Computed values

Calculations on SnGe5 in P21/m with EV93 yield an electronic DOS in a window of about ±0.4 eV centered on the Fermi energy of 0.042 states/eV per atom.

With HSE03, we obtain for Bi substituting for Si (site 1 of 3) in Y2PtNi3Si4 in P-4m2 (1 in 16) an electronic DOS in a window of about ±0.4 eV centered on the Fermi energy of 0.381 states/eV per atom.

Calculations on LaAuGa2 in Cmcm with rev-vdW-DF2 yield an electronic DOS in a window of about ±0.4 eV centered on the Fermi energy of 0.376 states/eV per atom.

Calculations on the neutral point defect V(S) (next to 2 Sn and 1 Ti) in Sn2TiWS8 in C2/m (24-atom supercell) with DFT (PBEsol) yield an electronic DOS in a window of about ±0.4 eV centered on the Fermi energy of 0.332 states/eV per atom.

With vdW-DF3-opt1, we obtain for the neutral point defect V(Zn) (next to 4 Sc and 4 Zn) in Zn2AgSc in F-43m (32-atom supercell) an electronic DOS in a window of about ±0.4 eV centered on the Fermi energy of 0.485 states/eV per atom.

With HSE06 hybrid DFT, we obtain for BiIr2O6 in P-31m (remark: not the ground state) an electronic DOS in a window of about ±0.4 eV centered on the Fermi energy of 0.196 states/eV per atom, a spin polarization P close to the Fermi level of -64.43 % and a maximum local spin moment of 0.700 μB.

Calculations on a neutral Ar interstitial in LaPt2Zn4 in P42/mnm (28-atom cell) with MS-B86bl yield an electronic DOS in a window of about ±0.4 eV centered on the Fermi energy of 0.344 states/eV per atom.

With r2SCAN meta-GGA, we obtain for Pb2SnCd3As3Sb3 in Cm an electronic DOS in a window of about ±0.4 eV centered on the Fermi energy of 0.137 states/eV per atom, a modulus of rigidity (Hill average) of 16.50 GPa, a Hill-averaged Young's modulus of 43.77 GPa, a ΔH_mix relative to CdSnAsSb (R3m) and CdPbAsSb (R3m) of -0.779 meV atom⁻¹, a Poisson's ratio from the Hill-averaged bulk and shear moduli of 0.327 and a longitudinal acoustic velocity (polycrystalline average) of 3.212 km/s.

With AM05, we obtain for Cu2SiTe3 in Cm an electronic DOS in a window of about ±0.4 eV centered on the Fermi energy of 0.176 states/eV per atom.

Calculations on the neutral point defect Ru(Sc) in In3Ru2Sc3 in P31m (24-atom supercell) with r2SCAN meta-GGA yield an electronic DOS in a window of about ±0.4 eV centered on the Fermi energy of 0.690 states/eV per atom.

With MS1, we obtain for Rh3AuZn4 in Pmmm an electronic DOS in a window of about ±0.4 eV centered on the Fermi energy of 0.316 states/eV per atom.

With HSE06 hybrid DFT, we obtain for YLaGe3 in C2/c an electronic DOS in a window of about ±0.4 eV centered on the Fermi energy of 0.423 states/eV per atom.

With DFT (PBEsol), we obtain for the point defect Hf(Ti) (3-fold site) in Ti8SiC3 in R-3m (1-in-16 replacement) an electronic DOS in a window of about ±0.4 eV centered on the Fermi energy of 0.681 states/eV per atom.

Calculations on Ga7Ag2Sr3 in C2/m with AM05 yield an electronic DOS in a window of about ±0.4 eV centered on the Fermi energy of 0.379 states/eV per atom.

Calculations on Co3Fe5B8 in Pmm2 with HISS yield an electronic DOS in a window of about ±0.4 eV centered on the Fermi energy of 0.181 states/eV per atom, a spin polarization P close to the Fermi level of 0.81 % and a maximum local spin moment of 2.853 μB.

With optPBE-vdW, we obtain for P substituting for As in YPt5As in P4/mmm (1 in 4) an electronic DOS in a window of about ±0.4 eV centered on the Fermi energy of 0.291 states/eV per atom.